Computed values

Formula, Case, Method, Remark, Result
a-InGaO (In:Ga = 3:1), "O atom (bonded to 2 In and 1 Ga; to 3 In and 1 Ga without the defect; 3.21 Å from the defect) at interstitial H (charge -1; as H on metal; nearest metals In at 1.8 Å, In at 1.9 Å, In at 3.0 Å, In at 3.1 Å and In at 3.1 Å)", r2SCAN, "not checked against measurements; a learned potential made the glass; usually not the lowest form at this charge; without the cell's charged background, about 0.2 eV higher per unit of positive charge; with the core hole its sign may differ", "O 1s binding energy shift in the initial-state approximation, relative to the O mean in the pristine film -0.27 eV; initial-state oxygen 1s core-electron binding energy minus that of the same atom without the defect -0.20 eV"
a-In–Ga–Zn–O with cation ratio In:Ga:Zn = 10:1:1, "O atom (of a hydroxyl; neighbours In at 2.15 Å (which has 5 O), In at 2.16 Å (5 O), In at 2.33 Å (6 O); H at 0.968 Å; 0.97 Å from the defect) at interstitial H (charge +1; as a hydroxyl; nearest metals In at 2.7 Å, In at 2.7 Å, In at 2.9 Å, Zn at 3.1 Å and In at 3.1 Å), 1 eV broadening, energy scale calibrated to ZnO's measured peak", LAK with a full core hole on r2SCAN geometries, such values missed their lab check; a learned potential made the glass, "O K-edge absorption onset at a cross section of 0.25 Mb 533.63 eV; spectral centroid Ec of the oxygen K-edge absorption in the range 528 to 548 eV 539.37 eV; photon energy of the 1st of 3 absorption maxima at the oxygen K edge 535.5 eV; E_peak (O K-edge XAS, 2nd of 3 peaks) 538.8 eV; oxygen K-edge NEXAFS peak position (3rd peak out of 3) 541.4 eV"
N vacancy near the interface of Si3N4 on the polar faces of GaN, "3.4 Å into the amorphous Si3N4 from interface 1, the Ga face, (0001), of GaN against Si3N4", HSE06, one site in one model; this method missed its lab check, "Et − Ev (+1/0), GaN 2.74 eV; Et − Ev (0/-1), GaN 3.13 eV"
a-In–Ga–Zn–O with cation ratio In:Ga:Zn = 4:1:1, "O atom (bonded to 1 In, 1 Ga and 1 Zn at 1.83 to 2.09 Å), defect-free, quenched sample 7", r2SCAN, such values missed their lab check; a learned potential made the glass, ¹⁷O quadrupolar coupling constant C_Q 4.62 MHz; asymmetry ηQ of the quadrupole coupling tensor 0.62